DFT results

We ran HSE06 on r2SCAN+rVV10 geometries on orthorhombic Pca2_1 HfO₂ with Gd and Ti on 12.5% and 6.25% of the cation sites and compensating V_O on 3.12% of the O sites (stress-free, one Hf₂₆Gd₄Ti₂O₆₂ SQS, homogeneous ferroelectric reversal, oxygen shifting across the cation planes via the Pbcm phase) (remark: not checked against measurements; the polar phase is strongly distorted) and found that its barrier height for polarization switching is 164.6 meV per formula unit.

When Al₀.₇₅Sc₀.₂₅N (wurtzite), In content 16.7% of cation sites (0 GPa, one Al₂₈Sc₁₂In₈N₄₈ quasirandom supercell, spatially uniform +P to −P switching through P6_3/mmc) is calculated with DFT-PBEsol (remark: not checked against measurements), the barrier height for polarization switching is 142.7 meV per formula unit, the energy of the switched state referenced to the as-built state, dopants staying on the same sites is 2.4 meV per formula unit and the ½ΔP on switching, c-axis component is 115.7 μC cm⁻².

We ran HSE06 on r2SCAN+rVV10 geometries on (Ca, Si)-codoped w-GaN with Ca on 12.5% and Si on 12.5% of cation sites (0 GPa, one Ga₃₆Ca₆Si₆N₄₈ quasirandom supercell, spatially uniform +P to −P switching through P6_3/mmc) (remark: not checked against measurements) and found that its barrier height for polarization switching is 420.1 meV per formula unit.

We ran HSE06 on r2SCAN+rVV10 geometries on wurtzite Al0.67Sc0.33N with Y on 8.33% of the cation sites ((0001) film at +3% biaxial strain, one quasi-random Al28Sc16Y4N48 cell, lowest unconstrained path found for polarization reversal in 48 formula units) (remark: not checked against measurements) and found that its barrier height for polarization switching is 30.9 meV per formula unit.